Calculated properties

Task: estimate the HSE06 ΔSCF on r2SCAN geometries result for Au on Si's site in diamond cubic Si (Fd-3m) (charge -1, atom: Si with 3 Si at 2.31 to 2.35 Å and 1 Au at 2.38 Å, 2.4 Å from the defect) (remark: such values missed their lab check; the ground state's spin is unsure; one k-point can split like atoms by about 0.3 eV; the frozen core may make Si's shifts 10 to 20% too large).
Answer: Si 2p binding energy shift with respect to the pristine bulk -0.83 eV

Task: estimate the r2SCAN ΔSCF result for F on the C site next to a F interstitial in 4H-carborundum (P6<sub>3</sub>mc) (4H polytype, charge +2, on the C site with 4 Si at 1.89 Å, atom: Si with 1 F at 1.80 Å and 3 C at 1.82 to 1.85 Å, 1.8 Å from the defect) (remark: such values missed their lab check; the frozen core may make Si's shifts 10 to 20% too large).
Answer: Si 2p core-level shift relative to the same site in the perfect crystal 1.98 eV, Si 2p core-level binding energy shift relative to the average over Si sites in the perfect crystal 1.96 eV, initial-state contribution to the Si 2p core-level shift relative to the same site in the perfect crystal 1.83 eV and core-hole screening component of the silicon 2p XPS chemical shift vs. the same crystallographic site in the defect-free crystal 0.15 eV